First-principles data

a polycrystalline fluorite CoSi2 interconnect line with a 1 nm nonconducting liner, trench twice as deep as wide, 295 K, diffuse walls, grains as long as the conductor is wide by r2SCAN + a Boltzmann-Landauer line model (remark: not checked against measurements; some of the line model's inputs missed their lab checks; the comparison may favor copper; the grain boundaries' resistance may not be converged; a grain boundary is taken without spin, though a magnetic state lies lower; the grain boundaries' resistance may depend on the cell) → resistance ratio versus Cu with 2 nm liner at 10 nm trench width 2.80, resistance ratio versus Cu with 2 nm liner at 20 nm trench width 3.88, resistance ratio versus Cu with 2 nm liner at 50 nm trench width 4.64
polycrystalline θ-CuAl2 interconnect line with a 0.5 nm nonconducting liner, 2:1 depth:width trench, 295 K, diffuse surface scattering, grain length = wire width by r2SCAN + a Boltzmann-Landauer line model (remark: not checked against measurements; some of the line model's inputs missed their lab checks; the comparison may favor copper; the grain boundaries' resistance may not be converged) → resistance ratio versus Cu with 2 nm liner at 10 nm trench width 1.15, resistance ratio versus Cu with 2 nm liner at 20 nm trench width 1.89, resistance ratio versus Cu with 2 nm liner at 50 nm trench width 2.54
polycrystalline CsCl-prototype IrAl wire with a 0.5-nm nonconductive liner, 2:1 depth:width trench, 295 K, diffuse surface scattering, grain length = wire width by r2SCAN + a Boltzmann-Landauer line model (remark: not checked against measurements; some of the line model's inputs missed their lab checks; the comparison may favor copper; the functionals differ widely on the bulk resistivity; the grain boundaries' resistance may not be converged) → resistance ratio versus Cu with 2 nm liner at 10 nm trench width 6.24, resistance ratio versus Cu with 2 nm liner at 20 nm trench width 8.46, resistance ratio versus Cu with 2 nm liner at 50 nm trench width 7.69